Simulation summary

According to PBE, CdZnO2 in R3m has a density ρ of 5.962 g/cc, an average nearest-neighbor distance ⟨d<sub>NN</sub>⟩ of 2.049 Å, a unit-cell parameter a of 3.428 Å, a length of lattice vector c of 17.23 Å and an average distance from the O site to its 4 nearest neighbors of 2.122 Å.